PBE0-D3(BJ)//ωB97X-D3(BJ) run on gas-phase dissociative electron attachment e⁻ + MeCH=NH → CH3CNH⁻ + H, parent molecule: ethanimine (remark: not checked against measurements) finished: thermochemical threshold energy at 0 K = 3.60 eV
DFT-r2SCAN run on wurtzite BeO in P63mc, #186, nearest-neighbor Va_Be–H_i pair, minimum-energy configuration at every charge state (remark: not checked against measurements) finished: relaxation volume (charge +1, Fermi level at the valence band top) = 3.0 Å³, relaxation volume (charge +1, Fermi level at the conduction band bottom) = 10.9 Å³, slope of the formation energy with tensile biaxial strain in the (001) plane (charge +1, Fermi level at the valence band top) = -12 meV/%, slope of the formation energy with tensile strain under uniaxial stress along [100] (charge +1, Fermi level at the valence band top, minimum over orientations) = -14 meV/%, slope of the formation energy with tensile strain under uniaxial stress along [100] (charge +1, Fermi level at the valence band top, maximum over orientations) = 14 meV/%
DFT-r2SCAN run on the Σ9 (5 5 11)/(1 1 13)[1-10] asymmetric tilt grain boundary in fcc Cu (remark: may depend on the cell's size) finished: radius of the largest interstitial hole, to the nearest nucleus = 1.94 Å
r²SCAN+rVV10//rev-vdW-DF2 run on cyclo[CCHCHCHCH] adsorbed on Al/Sc-terminated Al3Sc(111) precovered with 13.8 Al per nm², periodic surface cell of 1.16 square nanometres (remark: the same calculation in rev-vdW-DF2 missed its lab check on clean surfaces) finished: formation energy (against CH4(g) and H2(g)) = 6.33 eV, change in adsorption energy from the clean surface (positive if weaker) = 0.68 eV
BEEF-vdW on rev-vdW-DF2 geometries run on bare monoclinic WO3(001), ordered monolayer of the phosphonic acid C12H27O3P (R-PO(OH)2 → RPO3H* + H*, R = dodecyl, H* on a surface anion) (remark: this kind of calculation missed its lab check; at one density or more, protons moved, so the layer isn't quite the equation's product) finished: packing density with the lowest energy per molecule (out of 1.84 and 3.69) = 1.84 molecules/nm²
PBEsol ΔSCF on r²SCAN+rVV10 geometries run on clean (100) surface of TiN, surface Ti atom (bonded to 5 N, and to Cl of the adsorbate; level with the adsorbate-free surface's top heavy atom; one of 4 alike) beside intact adsorbed TaCl5, surface concentration Γ = 0.86 nm⁻² (remark: its lab check passed, but had no case like this) finished: core-level Ti 2p3/2 binding-energy shift (relative to the substrate's own line) = 0.16 eV
PBEsol ΔSCF on r²SCAN geometries run on 4H-SiC in P63mc, #186, nearest-neighbor P_C–O_i pair, 4H polytype, charge -1, on the C site with 4 Si at 1.89 Å, atom: O with 3 Si at 1.65 to 1.73 Å, part of the defect (remark: such values missed their lab check) finished: core-level O 1s binding-energy shift (relative to O on C's site at charge +2) = -4.41 eV
r²SCAN-D4/SMD//B3LYP-D4 run on cleavage of the In–O bond by aqueous Cl⁻ in the In(OH)2(H2O)-OIn(OH)2(H2O) cluster model of In2O3, with 3 extra explicit water molecules and 1 M etchant, route where the new group first attaches to the metal (remark: this method missed its lab check; includes the metal's uptake of water; the metal may hold too few waters; forms with a further bridge, which can be much lower, were left out) finished: Gibbs energy of the reactant complex relative to the separated reactants (25 °C) = -37.4 kJ/mol, Gibbs energy of the first transition state relative to the separated reactants (In-Cl forms, 25 °C) = -26.4 kJ/mol, Gibbs energy of the intermediate relative to the separated reactants (with the bond whole and a new group other than water on the metal, 25 °C) = -63.9 kJ/mol, Gibbs energy of the second transition state relative to the separated reactants (In-O breaks, 25 °C) = -16.8 kJ/mol, Gibbs energy of the product complex relative to the separated reactants (25 °C) = -24.9 kJ/mol
a collision-limit estimate on ωB97M(2)//PBE0-D3(BJ) with Lindemann falloff run on gas-phase reaction Ru(C6H6)(chd) → Ru(C6H6) + chd, chd: 1,3-cyclohexadiene (remark: not checked against measurements; far from the other functionals; the products need a change of spin) finished: log10 of an upper bound on the rate constant in s⁻¹ (300 °C, in 100 Pa of N2) = -16.0
r²SCAN+rVV10 run on ZrO2:(Y,V) in the polar Pca2₁ phase, on 3.12% and 3.12% of cation sites respectively, σ = 0, single SQS configuration, Zr30YVO64 finished: volume per cation site = 34.08 Å³, mean polar displacement of the anions from their fluorite sites = 0.263 Å
HSE06 on r²SCAN+rVV10 geometries run on polar orthorhombic (Pca21) HfO2, clamped to the polar phase's (101) plane at 0% biaxial strain, in its own lowest orientation (remark: not checked against measurements) finished: highest filled level relative to the polar Pca21 film's (aligned at the anions) = 0.00 eV, lowest empty level relative to the polar Pca21 film's (aligned at the anions) = 0.00 eV
DFT-r2SCAN run on diamond cubic Si, nearest-neighbor In_Si–C_i pair, charge -1, Cs symmetry, local vibrational mode: the highest of 3 finished: harmonic wavenumber = 1103 cm-1, harmonic wavenumber (64-site cell, one k-point) = 1114 cm-1, harmonic wavenumber (¹³C in place of ¹²C at the defect's C) = 1067 cm-1